{"compound": "silicon (space group Fd-3m) substitutionally doped with antimony to 3.9×10²⁰ atoms/cm³ (0.781 atomic percent)", "system": "neutral dopants in a periodic supercell, undoped r2SCAN lattice parameters", "method": "r²SCAN", "remark": "the same calculation in HSE06 missed its lab check", "spin-orbit correction to the optical effective mass m*_opt in a rigid-band model of the pristine host at equal electron density [%]": 0.0}
{"compound": "SnO2 (P42/mnm) with Cl on 1.04% of the O sites (5.7×10²⁰ cm⁻³)", "system": "periodic array of neutral dopants, at the undoped r2SCAN lattice, site symmetry mm2", "method": "r²SCAN", "remark": "the same calculation in HSE06 missed its lab check; another form is close in energy, and other methods may prefer it", "spin-orbit correction to the optical effective mass m*_opt in a rigid-band model of the pristine host at equal electron density [%]": 0.0}
{"compound": "aluminum-doped SiGe (F-43m) with a dopant concentration of 7.3×10²⁰ atoms/cm³ (3.12% of the germanium replaced)", "system": "ordered alloy, neutral dopants in a periodic supercell, undoped r2SCAN lattice parameters", "method": "r²SCAN", "remark": "the same calculation in HSE06 missed its lab check", "SOC-induced change in optical effective mass (undoped host, rigid bands, same hole concentration) [%]": 8}
{"compound": "germanium-doped InP (F-43m) with a dopant concentration of 6.1×10²⁰ atoms/cm³ (3.12% of the phosphorus replaced)", "system": "periodically repeated neutral impurities, r2SCAN+rVV10 lattice of the pure host", "method": "r²SCAN", "remark": "the same calculation in HSE06 missed its lab check", "SOC-induced change in optical effective mass (undoped host, rigid bands, same hole concentration) [%]": 7}
{"compound": "Ge (Fd-3m) with P on 3.12% of the Ge sites (1.4×10²¹ cm⁻³)", "system": "periodic array of neutral dopants, at the undoped r2SCAN lattice, conduction band edge taken at L", "method": "r²SCAN", "remark": "the same calculation in HSE06 missed its lab check", "spin-orbit correction to the optical effective mass m*_opt in a rigid-band model of the pristine host at equal electron density [%]": 0.0}
{"compound": "SiGe (F-43m) with Ga on 3.7% of the Ge sites (8.7×10²⁰ cm⁻³)", "system": "ordered alloy, periodic array of neutral dopants, at the undoped r2SCAN lattice", "method": "r²SCAN", "remark": "the same calculation in HSE06 missed its lab check", "SOC-induced change in optical effective mass (undoped host, rigid bands, same hole concentration) [%]": 8}
{"compound": "O-site-doped In2O3 (Ia-3) with [F]/([F] + [O]) = 2.08% (9.5×10²⁰ cm⁻³)", "system": "neutral dopants in a periodic supercell, undoped r2SCAN lattice parameters", "method": "r²SCAN", "remark": "the same calculation in HSE06 missed its lab check", "spin-orbit correction to the optical effective mass m*_opt in a rigid-band model of the pristine host at equal electron density [%]": 0.0}
{"compound": "2H-MoSe2 (P63/mmc) with Nb on 4.17% of the Mo sites (6.7×10²⁰ cm⁻³)", "system": "bulk layered crystal, periodic array of neutral dopants, at the undoped r2SCAN+rVV10 lattice", "method": "r²SCAN on r²SCAN+rVV10 geometries", "remark": "the same calculation in HSE06 missed its lab check", "SOC-induced change in optical effective mass (undoped host, rigid bands, same hole concentration) [%]": 0.0}
{"compound": "boron-doped SiGe (F-43m) with a dopant concentration of 2.2×10²⁰ atoms/cm³ (0.926% of the silicon replaced)", "system": "ordered alloy, neutral dopants in a periodic supercell, undoped r2SCAN lattice parameters", "method": "r²SCAN", "remark": "the same calculation in HSE06 missed its lab check", "SOC-induced change in optical effective mass (undoped host, rigid bands, same hole concentration) [%]": 18}
{"compound": "magnesium-doped InP (F-43m) with a dopant concentration of 3.1×10²⁰ atoms/cm³ (1.56% of the indium replaced)", "system": "periodically repeated neutral impurities, r2SCAN+rVV10 lattice of the pure host", "method": "r²SCAN", "remark": "the same calculation in HSE06 missed its lab check", "SOC-induced change in optical effective mass (undoped host, rigid bands, same hole concentration) [%]": 14}
{"compound": "silicon (space group Fd-3m) substitutionally doped with gallium to 7.7×10²⁰ atoms/cm³ (1.56 atomic percent)", "system": "neutral dopants in a periodic supercell, undoped r2SCAN lattice parameters", "method": "r²SCAN", "remark": "the same calculation in HSE06 missed its lab check", "SOC-induced change in optical effective mass (undoped host, rigid bands, same hole concentration) [%]": 2}
{"compound": "β-Ga2O3:Ce (C2/m) with [Ce] = 1.6×10²¹ cm⁻³ (4.17% of the Ga sites)", "system": "periodic array of neutral dopants, site beside 6 O, at the undoped r2SCAN lattice, site symmetry m", "method": "r²SCAN", "remark": "the same calculation in HSE06 missed its lab check; dopant states pin the Fermi level, so the carrier count is an estimate", "spin-orbit correction to the optical effective mass m*_opt in a rigid-band model of the pristine host at equal electron density [%]": 0.0}
{"compound": "3C-SiC (F-43m) with N on 3.7% of the C sites (1.8×10²¹ cm⁻³)", "system": "periodic array of neutral dopants, at the undoped r2SCAN lattice", "method": "r²SCAN", "remark": "the same calculation in HSE06 missed its lab check", "spin-orbit correction to the optical effective mass m*_opt in a rigid-band model of the pristine host at equal electron density [%]": 0.0}
{"compound": "β-Ga2O3 (C2/m) with Sn on 4.17% of the Ga sites (1.6×10²¹ cm⁻³)", "system": "periodic array of neutral dopants, site beside 6 O, at the undoped r2SCAN lattice, site symmetry m", "method": "r²SCAN", "remark": "the same calculation in HSE06 missed its lab check", "spin-orbit correction to the optical effective mass m*_opt in a rigid-band model of the pristine host at equal electron density [%]": 0.0}
{"compound": "SiGe (F-43m) with P on 3.7% of the Si sites (8.7×10²⁰ cm⁻³)", "system": "ordered alloy, periodic array of neutral dopants, at the undoped r2SCAN lattice", "method": "r²SCAN", "remark": "the same calculation in HSE06 missed its lab check", "spin-orbit correction to the optical effective mass m*_opt in a rigid-band model of the pristine host at equal electron density [%]": 0.0}
{"compound": "ZnO (P63mc) at a doping level of 2.6×10²¹ cm⁻³ (6.25% substitution of Zn by Al)", "system": "neutral dopants in a periodic supercell, undoped r2SCAN lattice parameters", "method": "r²SCAN", "remark": "the same calculation in HSE06 missed its lab check", "spin-orbit correction to the optical effective mass m*_opt in a rigid-band model of the pristine host at equal electron density [%]": 0.0}
{"compound": "Bi-substituted 3C-SiC (F-43m) at a doping level of 1.5×10²¹ atoms/cm³ (3.12% of C lattice positions)", "system": "neutral dopants in a periodic supercell, undoped r2SCAN lattice parameters", "method": "r²SCAN", "remark": "the same calculation in HSE06 missed its lab check", "spin-orbit correction to the optical effective mass m*_opt in a rigid-band model of the pristine host at equal electron density [%]": 0.0}
{"compound": "InP (F-43m) with a substitutional cadmium concentration of 1.2×10²¹ cm⁻³ (6.25% of the indium sublattice)", "system": "periodically repeated neutral impurities, r2SCAN+rVV10 lattice of the pure host", "method": "r²SCAN", "remark": "the same calculation in HSE06 missed its lab check", "SOC-induced change in optical effective mass (undoped host, rigid bands, same hole concentration) [%]": 4}
{"compound": "aluminum-doped SiGe (F-43m) with a dopant concentration of 2.2×10²⁰ atoms/cm³ (0.926% of the silicon replaced)", "system": "ordered alloy, neutral dopants in a periodic supercell, undoped r2SCAN lattice parameters", "method": "r²SCAN", "remark": "the same calculation in HSE06 missed its lab check", "SOC-induced change in optical effective mass (undoped host, rigid bands, same hole concentration) [%]": 18}
{"compound": "Si-site P-doped Si3Ge (P-4m2, P/(P+Si) = 0.694%, N_P = 2.5×10²⁰ cm⁻³)", "system": "ordered alloy, periodic array of neutral dopants, site beside 4 Si, at the undoped r2SCAN lattice, site symmetry -42m", "method": "r²SCAN", "remark": "the same calculation in HSE06 missed its lab check; another form is close in energy, and other methods may prefer it", "spin-orbit correction to the optical effective mass m*_opt in a rigid-band model of the pristine host at equal electron density [%]": 0.0}
{"compound": "3C-SiC (F-43m) with Sb on 0.926% of the Si sites (4.5×10²⁰ cm⁻³)", "system": "periodic array of neutral dopants, at the undoped r2SCAN lattice", "method": "r²SCAN", "remark": "the same calculation in HSE06 missed its lab check", "spin-orbit correction to the optical effective mass m*_opt in a rigid-band model of the pristine host at equal electron density [%]": 0.0}
{"compound": "2H-WSe2 (P63/mmc) with As on 1.56% of the Se sites (5.0×10²⁰ cm⁻³)", "system": "bulk layered crystal, periodic array of neutral dopants, at the undoped r2SCAN+rVV10 lattice", "method": "r²SCAN on r²SCAN+rVV10 geometries", "remark": "the same calculation in HSE06 missed its lab check", "SOC-induced change in optical effective mass (undoped host, rigid bands, same hole concentration) [%]": -17}
{"compound": "germanium-doped GaAs (F-43m) with a dopant concentration of 8.1×10²⁰ atoms/cm³ (3.7% of the arsenic replaced)", "system": "neutral dopants in a periodic supercell, undoped r2SCAN lattice parameters", "method": "r²SCAN", "remark": "the same calculation in HSE06 missed its lab check", "SOC-induced change in optical effective mass (undoped host, rigid bands, same hole concentration) [%]": 23}
{"compound": "GaN (P63mc) with S on 2.08% of the N sites (9.2×10²⁰ cm⁻³)", "system": "periodic array of neutral dopants, at the undoped r2SCAN lattice", "method": "r²SCAN", "remark": "the same calculation in HSE06 missed its lab check", "spin-orbit correction to the optical effective mass m*_opt in a rigid-band model of the pristine host at equal electron density [%]": 0.0}